## Si₂O≡Si• centre near the interface of SiO2 on Si0.75Ge0.25(001) pseudomorphically strained to Si, 0.7 Å into the Si0.75Ge0.25 from interface 2, total charge 0, reaction: Si-F → bare Si + F in a nearby bond
HSE06 + transition-state theory with a kT/h prefactor results
remark: one path at one site in one model; a lower spin state wasn't relaxed; not checked against measurements
log10 of the forward rate in s⁻¹ at 125 °C: -24.0
log10 of the forward rate in s⁻¹ at 400 °C: -8.7
log10 k_rev [s⁻¹] at 125 °C: 2.5
log10 k_rev [s⁻¹] at 400 °C: 7.0